DFT results

Crystal & Symmetry & Case & Theory & Remark & E$_{f}$ [eV] \\
\hline
Mg$_{4}$AlSb & R-3m & neutral Mg self-interstitial (Mg$_{\mathrm{i}}$), 24-atom host supercell, chemical potentials taken from the elemental phases & BLYP & - & 0.90 \\
HfTe$_{2}$ & P-3m1 & neutral Te self-interstitial (Te$_{\mathrm{i}}$), hafnium-rich, 27 atoms/cell & r2SCAN+rVV10 & doubtful: it includes the strain energy of another functional's geometry & 5.45 \\
Ba$_{2}$PbTiO$_{6}$ & Fm-3m & neutral Pb-on-Ba antisite (Pb$_{\mathrm{Ba}}$), 30-atom host supercell, chemical potentials taken from the elemental phases & vdW-DF-cx & - & 4.71 \\
Ca$_{3}$SiO & Imma & neutral O self-interstitial (O$_{\mathrm{i}}$), 30-atom host supercell, chemical potentials taken from the elemental phases & PBEsol & - & -4.01 \\
InAlNSb & P3m1 & neutral Sb-on-Al antisite (Sb$_{\mathrm{Al}}$), 36-atom host supercell, chemical potentials taken from the elemental phases & PBE & - & 1.99 \\
γ-HMnO2 & P21/c & neutral O vacancy (3-fold site), 32-atom cell, from the pure elements & r²SCAN & - & 3.85 \\
Mg2TiGeO6 & R3 & neutral Ge-on-Mg antisite (site 1 of 2), 40-atom cell, from the pure elements & optB86b-vdW & doubtful: it includes the strain energy of another functional's geometry & 4.79 \\
In$_{2}$Ga$_{2}$AlAs$_{5}$ & R3m & neutral Al-on-In antisite (Al$_{\mathrm{In}}$) (site 1 of 2), 40-atom host supercell, chemical potentials taken from the elemental phases & PBE & - & -0.61 \\
Sc$_{3}$In$_{2}$N$_{5}$ & C2/m & neutral Sc-on-In antisite (Sc$_{\mathrm{In}}$), 30-atom host supercell, chemical potentials taken from the elemental phases & PBE & - & -4.50 \\
ZrSeTe & P3m1 & neutral Se vacancy (V$_{\mathrm{Se}}$), 27-atom host supercell, chemical potentials taken from the elemental phases & SCAN & doubtful: it includes the strain energy of another functional's geometry & 3.51 \\
MgZnGe$_{2}$O$_{6}$ & R3 & neutral Mg vacancy (V$_{\mathrm{Mg}}$), 40-atom host supercell, chemical potentials taken from the elemental phases & MACE-MPA-0 (machine-learned potential) & - & 7.60 \\
MgAl$_{3}$B$_{8}$ & Pmmm & neutral Al vacancy (V$_{\mathrm{Al}}$) (site 2 of 2), 48-atom host supercell, chemical potentials taken from the elemental phases & r²SCAN & doubtful & 0.58 \\